At the PBEsol ΔSCF on r2SCAN+rVV10 geometries level, a surface Cu atom (bonded to 9 Cu, and to N of the adsorbate; 0.1 Å above the adsorbate-free surface's top heavy atom; one of 2 alike) beside the adsorbed product of the step NH3 → NH2* + H* (NH3 dissociates at a bond to H) on clean Cu(111) (adsorbed at an areal density of 1.14/nm²) (remark: the product may have lower forms) shows a core-level Cu 2p3/2 binding energy (from the Fermi level, calibrated to one measured line) of 932.52 eV and a core-level Cu 2p3/2 binding-energy shift (relative to the substrate's own line) of -0.29 eV.